DFT results

## monoclinic ordered Ba0.5Sr0.5TiO3 (Cm, no. 8)
rigid-ion Morse (force field) results
remark: doubtful
volume: 12.4 Å³ per atom

## Hf3ZrSe8 (P-42m)
SevenNet-l3i5 (machine-learned potential) results
volume: 24.0 Å³ per atom

## cubic Ti5SiN8 (F-43m, no. 216), -1% biaxial strain in the (001) plane
PBE results
volume: 10.4 Å³ per atom

## orthorhombic TiW2 (Fmmm, no. 69)
LAK results
density of states within about 0.2 eV of the Fermi level: 0.870 states/eV per atom
mean Fermi velocity: 4.725 10⁵ m/s

## Hf2ZrSiO8 (R3m)
MACE-MPA-0 (machine-learned potential) results
energy of formation: -3.13 eV per atom

## tetragonal LuOs2Si2 (I4/mmm, no. 139)
PBEsol results
density of states within about 0.2 eV of the Fermi level: 0.579 states/eV per atom

## monoclinic HfO2 (P21/c, no. 14), +3% uniaxial strain along [100], other dimensions held
HSE06@PBE results
computed band gap: 5.73 eV
lab value: unstrained HfO2 (monoclinic, P21/c): band gap = 5.8 eV

## trigonal PbSi5C5Sn (P3m1, no. 156)
LDA results
density of states within about 0.4 eV of the Fermi level: 0.127 states/eV per atom